{"formula": "polar orthorhombic (Pca21) HfO2 with Y on 6.25% of the cation sites and compensating vacancies on 1.56% of the O sites", "case": "(001) film at 0% biaxial strain, one quasi-random Hf30Y2O63 cell, uniform polarization reversal with oxygen crossing the cation planes, through Pbcm", "xc": "r2SCAN+rVV10", "remark": "this method missed its lab check; real films switch at far lower fields", "intrinsic coercive field from the path's steepest slope (forward) [MV/cm]": 18.8, "intrinsic coercive field from the path's steepest slope (backward) [MV/cm]": 18.3}
{"formula": "ZrO2:Ga (Pca2₁, 6.25% cation-site substitution, 1.56% of O sites vacant for charge balance)", "case": "ε = +1% (biaxial), (111) film, Zr30Ga2O63 SQS supercell, uniform P reversal, spacer and polar layers trading places", "xc": "LDA", "remark": "the same calculation in r2SCAN+rVV10 missed its lab check; real films switch at far lower fields", "intrinsic coercive field from the path's steepest slope (forward) [MV/cm]": 6.7, "intrinsic coercive field from the path's steepest slope (backward) [MV/cm]": 3.7}